| crystal | symmetry | method | result |
|---|---|---|---|
| SrGeMoO₆ | P312, no. 149 | PET-MAD-S 1.6 (machine-learned potential) | average volume per atom 13.3 Å³/atom |
| LiKH₂Te₂ | Pm, no. 6 | r2SCANh | theoretical energy gap 3.25 eV |